DFT results

Crystal; Symmetry; Method; Remark; Result
LaNiPdGa2; P4/nmm, tetragonal; r2SCAN; -; heat of formation -0.72 eV per atom
CrZrSe4; P2/m, monoclinic; r2SCAN+rVV10; metallic, and in good metals electrons carry most of the heat; "K/μ 2.03; longitudinal speed of sound 3.47 km s⁻¹; shear wave velocity 1.89 km s⁻¹; average sound velocity 2.11 km s⁻¹; Debye temperature T_D 221 K; minimum phonon thermal conductivity 0.50 W/m·K"
Ga2GeSe4; Cccm, orthorhombic; r2SCAN; -; "electric field gradient (EFG) V_zz at gallium nuclei -2.41 ×10²¹ V/m²; EFG asymmetry parameter η at the Ga site 0.73; magnitude of C_Q(Ga) 9.97 MHz; max. NQR freq. (Ga) 5.41 MHz; electric field gradient (EFG) V_zz at germanium nuclei -1.97 ×10²¹ V/m²; EFG asymmetry parameter η at the Ge site 0.65"
HfTi2InN; P4/mmm, tetragonal; r2SCAN; -; "abs. cross section per particle volume (small sphere in water, 400–700 nm) 12 μm²/μm³; abs. cross section per particle volume (small sphere in water, 700–1350 nm) 5.8 μm²/μm³"
VAl; Cmmm, orthorhombic; r2SCAN; -; "spectral reflectance R(λ) at 450 nm 53 %; spectral reflectance R(λ) at 550 nm 54 %; spectral reflectance R(λ) at 633 nm 54 %; spectral reflectance R(λ) at 650 nm 55 %"
Ti5RuRh4; P4/mmm; r2SCAN; -; "unscreened free-carrier plasma energy ħω_p 5.08 eV; lowest of the three principal unscreened plasma energies 3.72 eV; lowest bulk plasmon energy 10.86 eV; solar absorptance of an opaque sample 44 %; luminous transmittance of a 10 nm thick film 26 %; width of the energy range where the principal components of Re ε differ in sign 0.00 eV"
Cu4SnP10; R3m, rhombohedral; HSE06; -; "calculated lowest direct bandgap 1.50 eV; bandgap calculated with spin–orbit coupling (SOC) 1.04 eV; calculated SOC-corrected minimum direct gap 1.49 eV"
AgNb2S4; P3m1, trigonal; r2SCAN+rVV10; -; "ε″ (interband, 3 eV) 14; ε″ (interband, 5 eV) 12"